First-principles data

1. non-crystalline HfO₂ with 6.7 surface OH groups per square nanometer, reaction C4H12NSi* + H2O → C4H13NOSi + H* at a full inhibitor layer of bis(dimethylamino)dimethylsilane (bound by SiMe2(NMe2)2 + H* → SiC4H12N* + C2H7N; 1.7 per nm²), 10 Pa gas pressure, 1.19 nm² cell: transition-state theory on ωB97M-V//r2SCAN+rVV10 (remark: r2SCAN+rVV10 missed its lab check on layers' densities and losses; one patch of a glass that a learned potential made; the saddle covers only part of the step; with estimated vibrations) log10 of the forward rate constant from the adsorbed state (s⁻¹) at 250 °C -1.4
2. non-crystalline Al₂O₃ with 7.2 surface OH groups per square nanometer, reaction O-H* + MoO2Cl2 → O-MoO2Cl* + HCl at a full inhibitor layer of methanethiol (bound by MeSH + OH* → CH3S* + H2O; 4.5 per nm²), less one molecule per cell,, 10 Pa gas pressure, 1.11 nm² cell: transition-state theory on optB88-vdW//r2SCAN+rVV10 (remark: not checked against measurements; an unconfirmed saddle; one patch of a glass that a learned potential made; the slab has a lower form; with estimated vibrations) log10 of the forward rate constant from the adsorbed state (s⁻¹) at 400 °C 2.6
3. hydroxylated hexagonal La₂O₃(0001) slab with a surface OH concentration of 10.0 nm⁻², reaction SiMe3(NMe2) → SiMe3* + NMe2* (with further changes of bonds; SiMe3(NMe2) = (dimethylamino)trimethylsilane), 10 Pa gas pressure, 1.20 nm² cell: transition-state theory on ωB97M-V//r2SCAN+rVV10 (remark: r2SCAN+rVV10 missed its lab check on sticking probabilities; the slab has a lower form; the surface has many forms, and lower ones may exist; with estimated vibrations) log10 of the forward rate constant from the adsorbed state (s⁻¹) at 250 °C 0.2
4. bare molybdenum(110), reaction SiH3(NiPr2) → SiH3* + NiPr2* (SiH3(NiPr2) = (diisopropylamino)silane) at a full inhibitor layer of butanethiol (bound by BuSH → C4H9S* + ½ H2; 5.9 per nm²), less one molecule per cell,, 10 Pa gas pressure, 1.54 nm² cell: transition-state theory on optB88-vdW//r2SCAN+rVV10 (remark: not checked against measurements; from a constrained structure, not a true saddle; the inhibitors move aside, over an unknown barrier; with estimated vibrations) log10 of the forward rate constant from the adsorbed state (s⁻¹) at 250 °C -14.7